First-principles data

Within GGA-PBEsol, BeHgS2 (Pmn21) is found to have a m_e* of 0.21 m₀.
Ge2SeTe (Pmc21) was studied in rev-vdW-DF2, where its m_e* equals 0.21 m₀.
monoclinic AuTlBr₄ (C2/m) was studied in rVV10, where its m_e* equals 0.62 m₀.
Within LAK, a sheet of CdAt2 (R-3m) (4 layers) is found to have a m_e* of 0.15 m₀.
monoclinic TlCdFBr₂ (P2₁/m) was studied in rev-vdW-DF2, where its m_e* equals 0.53 m₀.
triclinic ZnGa₂S₂Te₂ (P1) was studied in GGA-PBEsol, where its m_e* equals 0.15 m₀.
trigonal ZrGe₂O₆ (P-31m) was studied in GGA-PBEsol (remark: doubtful), where its m_e* equals 0.82 m₀.
Within r2SCAN+rVV10, a freestanding sheet of hexagonal SnAt₂ (P6₃mc) (2 layers) is found to have a m_e* of 0.18 m₀.
Within HSE06+D3(BJ), a freestanding sheet of monoclinic Ga₆Se₅S (Cm) (2 layers) (remark: doubtful) is found to have a m_e* of 0.19 m₀.
Within r2SCAN+rVV10, Fr2AgAuCl6 (I4/mmm) is found to have a m_e* of 0.77 m₀.
Within HSE06+D3(BJ), Te2SeO7 (Pmn21) is found to have a m_e* of 1.13 m₀.
CaPb2Te3 (Immm) was studied in r²SCAN, where its m_e* equals 0.17 m₀.